With r2SCAN0, we obtain for Sr2Al6O11 (Pnnm) an E_form of -3.4 eV per atom.
Calculations on Hg2AsI2 (P21/c) (no spin) with r2SCAN+rVV10 yield an E_form of -0.2 eV per atom.